First-principles data

At the r2SCAN level, Sc3NiIr2Sn3 (No. 189) shows an elastic modulus c11 of 250 GPa, an elastic modulus c12 of 97.7 GPa, an elastic modulus c13 of 99.4 GPa, an elastic modulus c33 of 159 GPa and an elastic modulus c44 of 87.6 GPa.

According to r2SCAN+U, K3MnO3 (P21/c) has an elastic modulus c11 of 62.7 GPa, an elastic modulus c12 of 28.8 GPa, an elastic modulus c13 of 39.0 GPa, an elastic modulus c22 of 65.6 GPa, an elastic modulus c23 of 23.8 GPa and an elastic modulus c33 of 71.1 GPa.

According to r2SCAN, Ag3WO3F3 (R3) has an elastic modulus c15 of -2.8 GPa.

According to r2SCAN, CuInTiS4 (No. 74) has an elastic modulus c44 of 43.5 GPa, an elastic modulus c55 of 42.7 GPa and an elastic modulus c66 of 25.4 GPa.

According to r2SCAN, CaZr4Ir5 (P4/mmm) (remark: elastically unstable) has an elastic modulus c11 of 131 GPa, an elastic modulus c12 of 139 GPa, an elastic modulus c13 of 127 GPa, an elastic modulus c33 of 222 GPa, an elastic modulus c44 of 52.8 GPa and an elastic modulus c66 of 64.1 GPa.

At the r2SCAN level, Li3Gd(BO3)2 (No. 14) shows an elastic modulus c46 of -0.3 GPa.

At the r2SCAN level, CaRhSi (P4/nmm) shows an elastic modulus c11 of 178 GPa, an elastic modulus c12 of 66.4 GPa, an elastic modulus c13 of 46.6 GPa, an elastic modulus c33 of 80.2 GPa, an elastic modulus c44 of 46.5 GPa and an elastic modulus c66 of 99.7 GPa.

At the r2SCAN level, TiNb2C3 (No. 12) shows an elastic modulus c11 of 575 GPa, an elastic modulus c12 of 145 GPa, an elastic modulus c13 of 168 GPa, an elastic modulus c22 of 572 GPa, an elastic modulus c23 of 172 GPa and an elastic modulus c33 of 547 GPa.

At the r2SCAN+rVV10 level, ScPSe3S (No. 2) shows an elastic modulus c45 of 0.7 GPa, an elastic modulus c46 of -1.4 GPa and an elastic modulus c56 of 2.3 GPa.

At the r2SCAN level, BaCaMnS3 (No. 62) shows an elastic modulus c44 of 18.0 GPa, an elastic modulus c55 of 34.0 GPa and an elastic modulus c66 of 16.6 GPa.

At the r2SCAN level, Y2Ag (Cmcm) shows an elastic modulus c44 of 25.2 GPa, an elastic modulus c55 of 29.8 GPa and an elastic modulus c66 of 32.5 GPa.

According to r2SCAN, Sr2LaGaO5 (No. 69) has an elastic modulus c11 of 157 GPa, an elastic modulus c12 of 58.1 GPa, an elastic modulus c13 of 78.4 GPa, an elastic modulus c22 of 187 GPa, an elastic modulus c23 of 79.5 GPa and an elastic modulus c33 of 201 GPa.

At the r2SCAN+rVV10 level, NiPt2Se6 (No. 12) shows an elastic modulus c11 of 29.3 GPa, an elastic modulus c12 of 15.6 GPa, an elastic modulus c13 of 18.6 GPa, an elastic modulus c22 of 140 GPa, an elastic modulus c23 of 49.1 GPa and an elastic modulus c33 of 141 GPa.

According to r2SCAN, Sc6Se5 (No. 12) has an elastic modulus c11 of 128 GPa, an elastic modulus c12 of 46.7 GPa, an elastic modulus c13 of 61.2 GPa, an elastic modulus c22 of 127 GPa, an elastic modulus c23 of 58.4 GPa and an elastic modulus c33 of 114 GPa.

According to r2SCAN+U, Cs3CrF7 (No. 55) has an elastic modulus c11 of 30.2 GPa, an elastic modulus c12 of 23.0 GPa, an elastic modulus c13 of 22.4 GPa, an elastic modulus c22 of 30.0 GPa, an elastic modulus c23 of 22.1 GPa and an elastic modulus c33 of 43.2 GPa.

At the r2SCAN level, CdBeSe2 (No. 33) shows an elastic modulus c44 of 26.8 GPa, an elastic modulus c55 of 23.4 GPa and an elastic modulus c66 of 30.3 GPa.